Calculated properties

| Crystal | Case | Method | Remark | ¹⁷O quadrupole coupling constant (C_Q) [MHz] | η_Q |
|---|---|---|---|---|---|
| InGaZnO4 in the amorphous phase | O atom (bonded to 2 In and 1 Ga; to 2 In and 1 Zn without the defect; 2.69 Å from the defect) at interstitial H (charge -1; as a hydroxyl; nearest metals Ga at 2.3 Å, In at 2.4 Å, Ga at 2.4 Å, Ga at 2.6 Å and In at 3.0 Å) | r2SCAN | such values missed their lab check; a learned potential made the glass; metals trap two of the electrons, and in HSE06 such forms are almost never as stable as charge +1; includes a lasting rearrangement of the glass | 3.26 | 0.89 |